{"compound": "SrRu2O6", "space_group": "P-31m", "method": "r2SCAN", "F_vib including zero-point energy at 50 K [meV atom⁻¹]": 67, "F_vib including zero-point energy at 100 K [meV atom⁻¹]": 65, "F_vib including zero-point energy at 200 K [meV atom⁻¹]": 55, "F_vib including zero-point energy at 298 K [meV atom⁻¹]": 39, "F_vib including zero-point energy at 600 K [meV atom⁻¹]": -48, "F_vib including zero-point energy at 1000 K [meV atom⁻¹]": -219}
{"compound": "CaO5Ti2", "space_group": "Pmmn, no. 59", "method": "r2SCAN", "F_vib including zero-point energy at 50 K [meV atom⁻¹]": 72, "F_vib including zero-point energy at 100 K [meV atom⁻¹]": 71, "F_vib including zero-point energy at 200 K [meV atom⁻¹]": 63, "F_vib including zero-point energy at 298 K [meV atom⁻¹]": 48, "F_vib including zero-point energy at 600 K [meV atom⁻¹]": -32, "F_vib including zero-point energy at 1000 K [meV atom⁻¹]": -194}
{"compound": "lithium nitridoferrate(II) (Li4FeN2)", "space_group": "P-1, no. 2", "method": "r2SCAN", "F_vib including zero-point energy at 50 K [meV atom⁻¹]": 71, "F_vib including zero-point energy at 100 K [meV atom⁻¹]": 70, "F_vib including zero-point energy at 200 K [meV atom⁻¹]": 63, "F_vib including zero-point energy at 298 K [meV atom⁻¹]": 49, "F_vib including zero-point energy at 600 K [meV atom⁻¹]": -30, "F_vib including zero-point energy at 1000 K [meV atom⁻¹]": -188}
{"compound": "InMoO4", "space_group": "P2_1/c, no. 14", "method": "r2SCAN+U", "F_vib including zero-point energy at 50 K [meV atom⁻¹]": 67, "F_vib including zero-point energy at 100 K [meV atom⁻¹]": 66, "F_vib including zero-point energy at 200 K [meV atom⁻¹]": 57, "F_vib including zero-point energy at 298 K [meV atom⁻¹]": 41, "F_vib including zero-point energy at 600 K [meV atom⁻¹]": -43, "F_vib including zero-point energy at 1000 K [meV atom⁻¹]": -211}
{"compound": "zirconium carbosulfide MAX phase", "space_group": "P6_3/mmc, no. 194", "method": "r2SCAN", "F_vib including zero-point energy at 50 K [meV atom⁻¹]": 56, "F_vib including zero-point energy at 100 K [meV atom⁻¹]": 55, "F_vib including zero-point energy at 200 K [meV atom⁻¹]": 46, "F_vib including zero-point energy at 298 K [meV atom⁻¹]": 28, "F_vib including zero-point energy at 600 K [meV atom⁻¹]": -64, "F_vib including zero-point energy at 1000 K [meV atom⁻¹]": -243}
{"compound": "Y2Pd2O7", "space_group": "Fd-3m", "method": "r2SCAN", "F_vib including zero-point energy at 50 K [meV atom⁻¹]": 70, "F_vib including zero-point energy at 100 K [meV atom⁻¹]": 69, "F_vib including zero-point energy at 200 K [meV atom⁻¹]": 61, "F_vib including zero-point energy at 298 K [meV atom⁻¹]": 47, "F_vib including zero-point energy at 600 K [meV atom⁻¹]": -32, "F_vib including zero-point energy at 1000 K [meV atom⁻¹]": -193}
{"compound": "Mn2O5Y", "space_group": "Pbam, no. 55", "method": "r2SCAN+U", "F_vib including zero-point energy at 50 K [meV atom⁻¹]": 73, "F_vib including zero-point energy at 100 K [meV atom⁻¹]": 72, "F_vib including zero-point energy at 200 K [meV atom⁻¹]": 66, "F_vib including zero-point energy at 298 K [meV atom⁻¹]": 53, "F_vib including zero-point energy at 600 K [meV atom⁻¹]": -22, "F_vib including zero-point energy at 1000 K [meV atom⁻¹]": -176}
{"compound": "BaGd2O5Zn", "space_group": "Pnma, no. 62", "method": "r2SCAN", "F_vib including zero-point energy at 50 K [meV atom⁻¹]": 49, "F_vib including zero-point energy at 100 K [meV atom⁻¹]": 46, "F_vib including zero-point energy at 200 K [meV atom⁻¹]": 33, "F_vib including zero-point energy at 298 K [meV atom⁻¹]": 10, "F_vib including zero-point energy at 600 K [meV atom⁻¹]": -98, "F_vib including zero-point energy at 1000 K [meV atom⁻¹]": -298}
{"compound": "scandium zirconate (Sc4Zr3O12)", "space_group": "P-1, no. 2", "method": "r2SCAN", "F_vib including zero-point energy at 50 K [meV atom⁻¹]": 68, "F_vib including zero-point energy at 100 K [meV atom⁻¹]": 67, "F_vib including zero-point energy at 200 K [meV atom⁻¹]": 60, "F_vib including zero-point energy at 298 K [meV atom⁻¹]": 45, "F_vib including zero-point energy at 600 K [meV atom⁻¹]": -35, "F_vib including zero-point energy at 1000 K [meV atom⁻¹]": -197}
{"compound": "potassium borohydride (KBH4)", "space_group": "P4_2/nmc, no. 137", "method": "r2SCAN", "F_vib including zero-point energy at 50 K [meV atom⁻¹]": 180, "F_vib including zero-point energy at 100 K [meV atom⁻¹]": 178, "F_vib including zero-point energy at 200 K [meV atom⁻¹]": 171, "F_vib including zero-point energy at 298 K [meV atom⁻¹]": 158, "F_vib including zero-point energy at 600 K [meV atom⁻¹]": 97, "F_vib including zero-point energy at 1000 K [meV atom⁻¹]": -24}
{"compound": "C4H14F2N2O10P2U2", "space_group": "P-1, no. 2", "method": "r2SCAN+rVV10", "F_vib including zero-point energy at 50 K [meV atom⁻¹]": 183, "F_vib including zero-point energy at 100 K [meV atom⁻¹]": 181, "F_vib including zero-point energy at 200 K [meV atom⁻¹]": 174, "F_vib including zero-point energy at 298 K [meV atom⁻¹]": 162, "F_vib including zero-point energy at 600 K [meV atom⁻¹]": 104, "F_vib including zero-point energy at 1000 K [meV atom⁻¹]": -13}
{"compound": "double perovskite Ba2MnMoO6", "method": "r2SCAN+U", "F_vib including zero-point energy at 50 K [meV atom⁻¹]": 53, "F_vib including zero-point energy at 100 K [meV atom⁻¹]": 51, "F_vib including zero-point energy at 200 K [meV atom⁻¹]": 38, "F_vib including zero-point energy at 298 K [meV atom⁻¹]": 17, "F_vib including zero-point energy at 600 K [meV atom⁻¹]": -88, "F_vib including zero-point energy at 1000 K [meV atom⁻¹]": -283}
{"compound": "Li2MnS4Sn", "space_group": "Pc, no. 7", "method": "r2SCAN", "F_vib including zero-point energy at 50 K [meV atom⁻¹]": 43, "F_vib including zero-point energy at 100 K [meV atom⁻¹]": 40, "F_vib including zero-point energy at 200 K [meV atom⁻¹]": 25, "F_vib including zero-point energy at 298 K [meV atom⁻¹]": 1, "F_vib including zero-point energy at 600 K [meV atom⁻¹]": -115, "F_vib including zero-point energy at 1000 K [meV atom⁻¹]": -326}
{"compound": "YBiO4", "space_group": "C2/c", "method": "r2SCAN", "F_vib including zero-point energy at 50 K [meV atom⁻¹]": 60, "F_vib including zero-point energy at 100 K [meV atom⁻¹]": 59, "F_vib including zero-point energy at 200 K [meV atom⁻¹]": 48, "F_vib including zero-point energy at 298 K [meV atom⁻¹]": 30, "F_vib including zero-point energy at 600 K [meV atom⁻¹]": -62, "F_vib including zero-point energy at 1000 K [meV atom⁻¹]": -241}
{"compound": "AgNaO", "space_group": "I4/mmm, no. 139", "method": "r2SCAN", "F_vib including zero-point energy at 50 K [meV atom⁻¹]": 44, "F_vib including zero-point energy at 100 K [meV atom⁻¹]": 40, "F_vib including zero-point energy at 200 K [meV atom⁻¹]": 23, "F_vib including zero-point energy at 298 K [meV atom⁻¹]": -3, "F_vib including zero-point energy at 600 K [meV atom⁻¹]": -123, "F_vib including zero-point energy at 1000 K [meV atom⁻¹]": -340}
{"compound": "Ag2ZnSiO4", "space_group": "Pc", "method": "r2SCAN", "F_vib including zero-point energy at 50 K [meV atom⁻¹]": 63, "F_vib including zero-point energy at 100 K [meV atom⁻¹]": 59, "F_vib including zero-point energy at 200 K [meV atom⁻¹]": 44, "F_vib including zero-point energy at 298 K [meV atom⁻¹]": 20, "F_vib including zero-point energy at 600 K [meV atom⁻¹]": -88, "F_vib including zero-point energy at 1000 K [meV atom⁻¹]": -287}
{"compound": "Co2Sb2ScV", "space_group": "Pmn2_1, no. 31", "method": "r2SCAN", "F_vib including zero-point energy at 50 K [meV atom⁻¹]": 38, "F_vib including zero-point energy at 100 K [meV atom⁻¹]": 36, "F_vib including zero-point energy at 200 K [meV atom⁻¹]": 21, "F_vib including zero-point energy at 298 K [meV atom⁻¹]": -3, "F_vib including zero-point energy at 600 K [meV atom⁻¹]": -120, "F_vib including zero-point energy at 1000 K [meV atom⁻¹]": -334}
{"compound": "CrCuF6", "space_group": "R-3, no. 148", "method": "r2SCAN+U", "F_vib including zero-point energy at 50 K [meV atom⁻¹]": 59, "F_vib including zero-point energy at 100 K [meV atom⁻¹]": 57, "F_vib including zero-point energy at 200 K [meV atom⁻¹]": 49, "F_vib including zero-point energy at 298 K [meV atom⁻¹]": 32, "F_vib including zero-point energy at 600 K [meV atom⁻¹]": -58, "F_vib including zero-point energy at 1000 K [meV atom⁻¹]": -233}
{"compound": "Br6CeFr2Li", "space_group": "Fm-3m, no. 225", "method": "r2SCAN+U", "F_vib including zero-point energy at 50 K [meV atom⁻¹]": 13, "F_vib including zero-point energy at 100 K [meV atom⁻¹]": 1, "F_vib including zero-point energy at 200 K [meV atom⁻¹]": -37, "F_vib including zero-point energy at 298 K [meV atom⁻¹]": -86, "F_vib including zero-point energy at 600 K [meV atom⁻¹]": -283, "F_vib including zero-point energy at 1000 K [meV atom⁻¹]": -604}
{"compound": "Sc6SbO12", "space_group": "R-3", "method": "r2SCAN", "F_vib including zero-point energy at 50 K [meV atom⁻¹]": 65, "F_vib including zero-point energy at 100 K [meV atom⁻¹]": 64, "F_vib including zero-point energy at 200 K [meV atom⁻¹]": 57, "F_vib including zero-point energy at 298 K [meV atom⁻¹]": 42, "F_vib including zero-point energy at 600 K [meV atom⁻¹]": -41, "F_vib including zero-point energy at 1000 K [meV atom⁻¹]": -206}
{"compound": "cubic potassium hexafluorosilicate", "space_group": "Fm-3m, no. 225", "method": "r2SCAN", "F_vib including zero-point energy at 50 K [meV atom⁻¹]": 58, "F_vib including zero-point energy at 100 K [meV atom⁻¹]": 55, "F_vib including zero-point energy at 200 K [meV atom⁻¹]": 41, "F_vib including zero-point energy at 298 K [meV atom⁻¹]": 19, "F_vib including zero-point energy at 600 K [meV atom⁻¹]": -87, "F_vib including zero-point energy at 1000 K [meV atom⁻¹]": -283}
{"compound": "SRO (SrRuO3)", "space_group": "C2/m, no. 12", "method": "r2SCAN", "F_vib including zero-point energy at 50 K [meV atom⁻¹]": 66, "F_vib including zero-point energy at 100 K [meV atom⁻¹]": 64, "F_vib including zero-point energy at 200 K [meV atom⁻¹]": 56, "F_vib including zero-point energy at 298 K [meV atom⁻¹]": 40, "F_vib including zero-point energy at 600 K [meV atom⁻¹]": -46, "F_vib including zero-point energy at 1000 K [meV atom⁻¹]": -214}
{"compound": "Ca2HfTiO6", "space_group": "P21/c", "method": "r2SCAN", "F_vib including zero-point energy at 50 K [meV atom⁻¹]": 62, "F_vib including zero-point energy at 100 K [meV atom⁻¹]": 61, "F_vib including zero-point energy at 200 K [meV atom⁻¹]": 52, "F_vib including zero-point energy at 298 K [meV atom⁻¹]": 35, "F_vib including zero-point energy at 600 K [meV atom⁻¹]": -52, "F_vib including zero-point energy at 1000 K [meV atom⁻¹]": -225}
{"compound": "Ag2O2Pd", "space_group": "Immm, no. 71", "method": "r2SCAN", "F_vib including zero-point energy at 50 K [meV atom⁻¹]": 41, "F_vib including zero-point energy at 100 K [meV atom⁻¹]": 36, "F_vib including zero-point energy at 200 K [meV atom⁻¹]": 17, "F_vib including zero-point energy at 298 K [meV atom⁻¹]": -12, "F_vib including zero-point energy at 600 K [meV atom⁻¹]": -141, "F_vib including zero-point energy at 1000 K [meV atom⁻¹]": -371}